DFT results

Formula; Space group; Case; Theory; Result; expt.
Sc2InAl3N6; Amm2; -; LDA; hole mass (harmonic mean over directions) 0.587 m_e; -
cubic AgMg2Li; Fm-3m, cubic; ε_[111] = -0.75%, uniaxial; PBEsol; "density of states within about 0.2 eV of the Fermi level 0.331 states/eV per atom; mean Fermi velocity 10.54 10⁵ m/s; energy relative to the unstrained cell 0.386 meV/atom; uniaxial stress, positive in tension -0.970 GPa"; -
tetragonal NbTiSr2O6; P4/mmm, tetragonal; ε_[100] = +1.6%, uniaxial; PBE; "lattice constant c 7.979 Å; density 5.273 g/cm³; mean distance to the nearest neighbour 2.149 Å; shortest distance from Ti to its first shell of neighbours 1.986 Å; longest distance from Ti to its first shell of neighbours 2.036 Å; mean transverse strain -0.338 %"; -
C; Fd-3m; -; HSE06; calculated band gap 5.8 eV; band gap 5.33 eV (diamond)